First-principles data

We ran r²SCAN+rVV10 on the reaction [C5H7O2]* + MoOCl4 → Cl* + [C5H7O2]MoOCl3* at a full inhibitor layer of acetylacetone (enol) (bound by Hacac + OH* → C5H7O2* + H2O; 3.6 per nm²) on amorphous Al2O3 with 7.2 OH/nm² (surface cell area 1.11 nm²) (remark: an unconfirmed saddle; one patch of a glass that a learned potential made; the slab has a lower form) and found that its Bader charge on the reacting Al atom in the transition state is 2.59 e, its Bader charge on the reacting O atom in the transition state is -1.28 e, its Bader charge on the reacting Mo atom in the transition state is 2.30 e and its Bader charge on the reacting Cl atom in the transition state is -0.58 e.